We ran r²SCAN+rVV10 on charge-compensated Ca-doped tetragonal ZrO2 (P42/nmc) with Ca on 3.12% of cation sites and vacancies on 1.56% of O sites (in-plane cell vectors of the polar phase's (001) plane scaled by -1% biaxial strain, own orientation of lowest energy, one special quasi-random Zr31CaO63 cell) and found that its effective coordination number of calcium is 6.7, its mean bond distance of Ca to its bonded neighbours is 2.311 Å, its effective coordination number of zirconium is 6.6, its mean bond distance of Zr to its bonded neighbours is 2.148 Å, its effective coordination number of oxygen is 3.4 and its mean bond distance of O to its bonded neighbours is 2.151 Å.

We ran r²SCAN+rVV10 on rutile TiO2 codoped with 1 Ca_Ti and 2 F_O per 16 f.u. (most stable configuration found, fully relaxed cell, P1 symmetry) (remark: not checked against measurements; the rutile cell can't hold a distortion that may lower it) and found that its Ca effective coordination number is 6, its Δr_max(Ca) from the ideal site is 0.03 Å, its Δr_max(O) from the ideal site is 0.27 Å and its Δr_max(F) from the ideal site is 0.24 Å.

When tetragonal (P42/nmc) HfO2 with Ca on 6.25% of the cation sites and compensating vacancies on 3.12% of the O sites (clamped to the polar phase's (001) plane at 0% biaxial strain, in its own lowest orientation, one quasi-random Hf30Ca2O62 cell) is calculated with r²SCAN+rVV10 (remark: the tetragonal cell is distorted, and is tetragonal only on average), the effective coordination number of calcium is 6.9, the mean bond distance of Ca to its bonded neighbours is 2.387 Å, the effective coordination number of hafnium is 6.6, the mean bond distance of Hf to its bonded neighbours is 2.130 Å, the effective coordination number of oxygen is 3.4 and the mean bond distance of O to its bonded neighbours is 2.138 Å.

When Ca-doped m-Hf0.5Zr0.5O2 (P21/c), 6.25 cat% Ca, with 3.12% compensating O vacancies (in-plane cell vectors of the polar phase's (111) plane scaled by 0% biaxial strain, own orientation of lowest energy, one special quasi-random Hf15Zr15Ca2O62 cell) is calculated with r²SCAN+rVV10 (remark: the monoclinic phase is strongly distorted), the effective coordination number of calcium is 5.8, the mean bond distance of Ca to its bonded neighbours is 2.303 Å, the effective coordination number of hafnium is 6.1, the mean bond distance of Hf to its bonded neighbours is 2.110 Å, the effective coordination number of zirconium is 6.1 and the mean bond distance of Zr to its bonded neighbours is 2.128 Å.

We ran r²SCAN+rVV10 on charge-compensated Ca-doped HfO2, space group Pbcn (No. 60), 3.12% cation-site doping, 1.56% of O sites vacant (in-plane cell vectors of the polar phase's (001) plane scaled by -2% biaxial strain, own orientation of lowest energy, one special quasi-random Hf31CaO63 cell) and found that its effective coordination number of calcium is 5.0, its mean bond distance of Ca to its bonded neighbours is 2.263 Å, its effective coordination number of hafnium is 5.7, its mean bond distance of Hf to its bonded neighbours is 2.071 Å, its effective coordination number of oxygen is 2.9 and its mean bond distance of O to its bonded neighbours is 2.074 Å.

When monoclinic (P21/c) Hf0.5Zr0.5O2 with Ca on 3.12% of the cation sites and compensating vacancies on 1.56% of the O sites (clamped to the polar phase's (111) plane at +3% biaxial strain, in its own lowest orientation, one quasi-random Zr16Hf15CaO63 cell) is calculated with r²SCAN+rVV10, the effective coordination number of calcium is 5.9, the mean bond distance of Ca to its bonded neighbours is 2.288 Å, the effective coordination number of hafnium is 6.6, the mean bond distance of Hf to its bonded neighbours is 2.127 Å, the effective coordination number of zirconium is 6.6 and the mean bond distance of Zr to its bonded neighbours is 2.141 Å.

We ran r²SCAN+rVV10 on t-phase (P42/nmc) ZrO2 with Ca dopants on 3.12% of cation sites and both compensating (1.56%) and uncompensated (3.12%) vacancies on the O sublattice (zero stress, one Zr31CaO61 special quasirandom structure (SQS)) and found that its effective coordination number of calcium is 6.8, its mean bond distance of Ca to its bonded neighbours is 2.331 Å, its effective coordination number of zirconium is 6.5, its mean bond distance of Zr to its bonded neighbours is 2.153 Å, its effective coordination number of oxygen is 3.4 and its mean bond distance of O to its bonded neighbours is 2.157 Å.

When polar o-Hf0.5Zr0.5O2 with 3.12% of the cations replaced by Ca and 1.56% of the O sites left vacant as compensation (zero stress, one Zr16Hf15CaO63 special quasirandom structure (SQS)) is calculated with r²SCAN+rVV10, the effective coordination number of calcium is 6.0, the mean bond distance of Ca to its bonded neighbours is 2.298 Å, the effective coordination number of hafnium is 6.7, the mean bond distance of Hf to its bonded neighbours is 2.129 Å, the effective coordination number of zirconium is 6.6 and the mean bond distance of Zr to its bonded neighbours is 2.143 Å.

When polar orthorhombic (Pca21) ZrO2 with Ca on 3.12% of the cation sites and Mo on 3.12% of the cation sites (zero stress, one Zr30CaMoO64 special quasirandom structure (SQS)) is calculated with r²SCAN+rVV10, the effective coordination number of calcium is 6.8, the mean bond distance of Ca to its bonded neighbours is 2.302 Å, the effective coordination number of zirconium is 6.7, the mean bond distance of Zr to its bonded neighbours is 2.143 Å, the effective coordination number of molybdenum is 5.9 and the mean bond distance of Mo to its bonded neighbours is 1.956 Å.